Simulation summary

| formula | space group | system | theory | result |
|---|---|---|---|---|
| wurtzite AlN | - | nearest-neighbor Mg_{Al}–B_{Al} pair, charge state 0, total spin 1/2, point group approx. Cs | PBEsol on HSE06 geometries | integrated spin density summed over all Al sites 0.02 electrons; integrated spin density summed over all B sites 0.00 electrons; integrated spin density summed over all Mg sites 0.00 electrons; integrated spin density summed over all N sites 0.97 electrons |
| θ-Al2O3 | C2/m, #12 | nearest-neighbor V_{O}–Ga_{Al} pair, -1 charge state, total spin 1/2, 4-coordinate Al site (average Al–O distance 1.77 Å) and 3-coordinate O site (average O–Al distance 1.79 Å), approximate point group C1 | DD-PBE0 on HSE06 geometries | integrated spin density summed over all Al sites 0.51 electrons; integrated spin density summed over all Ga sites 0.17 electrons; integrated spin density summed over all O sites 0.32 electrons |